Simulation summary

| Formula | Space group | Case | Functional | Result |
|---|---|---|---|---|
| TiTe | P4/nmm | - | DFT (r2SCAN) | magnetic moment per atom 0.00 μB per atom |
| Ba1 Bi2 F4 O2 | I4/mmm | - | DFT (r2SCAN) | density ρ 7.43 g/cc; energy above the convex hull of competing phases 42 meV/atom; cohesive energy per atom 4.40 eV per atom |
| KSbF6 | P42/mcm | - | DD-r²SCANH with spin-orbit coupling | DD-r2SCANH minimum direct gap minus fundamental gap 0.00 eV |
| Al1 O4 Sb1 | P4̄2₁m | - | DFT (PBE) | calculated smallest direct gap 1.44 eV |
| Co1 Fe1 La1 O6 Sr1 | R3 | transition: Curie | r²SCAN+U linear response, Monte Carlo | Curie point from linear-response theory 496 K |
| Ir2 K1 O6 | P3̄1m | - | DFT (r2SCAN) | maximum on-site magnetic moment 0.19 μB; magnetic polarization J 0.00 T; magnitude of the spin polarization at the Fermi level 0.0 %; magnetic energy difference ΔE = E_other − EFM (lowest-energy other order) -1 meV per magnetic atom |
| B4 Mn3 Mo1 | Pm | - | DFT (PBE) | maximum on-site magnetic moment 2.04 μB; magnetic polarization J 0.99 T; magnitude of the spin polarization at the Fermi level 31 %; magnetic energy difference ΔE = E_other − EFM (lowest-energy other order) 30 meV per magnetic atom |
| Li1 Mg1 Tl2 | R3̄m | - | DFT (r2SCAN) | density ρ 7.77 g/cc; cohesive energy per atom 1.98 eV per atom; DOS at the Fermi level 0.38 per eV per atom |
| B2 ScIr | Pm-3m | (111) surface | DFT (r2SCAN) | E_surf 2.32 J/m2 |
| Zr2V3Fe | R-3m | - | DFT (PBE) | calculated Eg 0.00 eV |
| Ba3La2As4 | P63/mcm | - | DFT (r2SCAN) | E_f -1.16 eV per atom |
| Cr1 F3 | Fddd | - | r²SCAN+U | largest altermagnetic band splitting 0.18 eV; average altermagnetic spin splitting 0.036 eV; altermagnetic (AM) stabilisation energy ΔE = min(E_non-AM) − min(EAM) 3.8 meV per magnetic atom |
| Cr3 Cs1 S3 | P6₃/m | - | DFT (PBE) | volume 21.9 Å³ per atom |
| O6 Tl1 W2 | Ima2 | NSP calculation | DFT (r2SCAN) | E_f -2.07 eV per atom |
| Mg2P2O7·3H2O | P1 | - | DFT (r2SCAN) | high-frequency dielectric constant ε∞ (r2SCAN) 2.56 |
| Li1 O8 W2 Y1 | P2 | - | hybrid DFT (HSE06) | calculated Eg 4.98 eV |